DFT results

Formula	Symmetry	Functional	Result
Ca3Mn2Si4O14	C2/c	r²SCAN+U	magnetization 0.34 T
Te$_4$Zr$_3$	P6$_3$/m	r²SCAN+rVV10	DOS at E$_F$ 0.29 per eV per atom
HfIrNiZr	F$\bar{4}$3m	r2SCAN	optical reflectivity R at 450 nm 40 %; optical reflectivity R at 550 nm 36 %; optical reflectivity R at 633 nm 45 %; optical reflectivity R at 650 nm 50 %
AuGaLa	P$\bar{6}$m2	r2SCAN	ε$_2$ at 3 eV excluding the intraband (Drude) term 8.8; ε$_2$ at 5 eV excluding the intraband (Drude) term 8.7